Computed values

formula, symmetry, case, observed, functional, result
ReMoP2, P-3m1, -, -, PBE, calculated density 9.894 g cm⁻³; mean nearest-neighbour (NN) spacing 2.447 Å; a-axis lattice constant 3.248 Å; unit-cell parameter c 6.320 Å; mean distance between the rhenium site and the 6 closest atoms 2.442 Å
SnBa2S4, Ama2, -, "SnBa2S4 (α, monoclinic, P21/c): density = 4.09 g/cm³ (directly measured density)", PBE, calculated density 3.976 g cm⁻³; mean nearest-neighbour (NN) spacing 2.606 Å; a-axis lattice constant 10.45 Å; unit-cell parameter b 10.93 Å; unit-cell parameter c 7.628 Å; average first-shell bond length around the Ba site 3.193 Å
Fe2NiCu, Cm, -, -, LDA, "calculated density 9.216 g cm⁻³; mean nearest-neighbour (NN) spacing 2.418 Å; a-axis lattice constant 9.069 Å; unit-cell parameter b 2.418 Å; unit-cell parameter c 4.335 Å; ∠(a, c) of the conventional cell 117.5 °"
BiSeCl, Pnma, at 4.5 GPa, -, PBE, calculated density 6.830 g cm⁻³; mean nearest-neighbour (NN) spacing 2.836 Å; shortest center-to-vertex distance in the Bi coordination polyhedron 2.790 Å; maximum distance from Bi to its first-shell neighbors 3.030 Å; (V − V_0)/V_0 -24.78 %
CsCl-type YMg, -, Pmma before structural optimization, a = 3.76 Å (CsCl type), PBEsol, calculated density 3.540 g cm⁻³; mean nearest-neighbour (NN) spacing 3.255 Å; a-axis lattice constant 3.759 Å; minimum nearest-neighbour distance for Mg 3.255 Å
zinc-blende SiGe, F-43m, -, -, r2SCAN, calculated density 3.923 g cm⁻³; mean nearest-neighbour (NN) spacing 2.401 Å; a-axis lattice constant 5.545 Å; minimum nearest-neighbour distance for Si 2.401 Å
ordered Hf0.25Zr0.75Se2, I-42m, -, -, PBE, calculated density 6.151 g cm⁻³; mean nearest-neighbour (NN) spacing 2.656 Å; a-axis lattice constant 6.576 Å; unit-cell parameter c 13.54 Å; mean distance between the selenium site and the 2 closest atoms 2.692 Å
ordered SbTe0.5Se0.5, R-3m, -, -, PBEsol, calculated density 6.849 g cm⁻³; mean nearest-neighbour (NN) spacing 2.995 Å; a-axis lattice constant 4.527 Å; unit-cell parameter c 18.45 Å; mean distance between the antimony site and the 6 closest atoms 3.035 Å